Simulation summary

UCu2As2 (P-3m1, #164), P incorporated on the As sublattice, substituted fraction x = 1/18
functional: DFT-PBEsol
substitution energy: -0.55 eV

Cd5HgS3Se3 (Cm), Ga substituting for Cd (site 1 of 5), 1 in 15
functional: DFT-PBEsol
substitution energy: 0.44 eV

wolframite-type indium vanadate, Ga incorporated on the vanadium sublattice, substituted fraction x = 1/4
functional: r2SCAN+D3(BJ)
substitution energy: 6.20 eV

Ti (P6/mmm), Ge substituting for Ti (14-fold site), 1 in 36
functional: MACE-MPA-0 (machine-learned potential)
substitution energy: -1.11 eV

Nb5Si3 (Fmmm), Mg substituting for Nb (11-fold site), 1 in 20
functional: DFT-PBEsol
remark: doubtful
substitution energy: 1.68 eV

MAX-phase Ti2GaC, Ta incorporated on the Ti sublattice, substituted fraction x = 1/16
functional: r2SCAN+SOC
substitution energy: 0.24 eV

SnGe2Si9 (Cm, #8), Bi incorporated on the Sn sublattice, substituted fraction x = 1/4
functional: DFT-PBEsol
remark: doubtful: it relaxed to a cell whose proportions differ from the given one's by over 8%
substitution energy: 0.98 eV

Ge3N4 (germanium nitride) (P31c, #159), Be incorporated on the Ge sublattice (site 2 of 2), substituted fraction x = 1/12
functional: DFT-PBEsol
substitution energy: 1.56 eV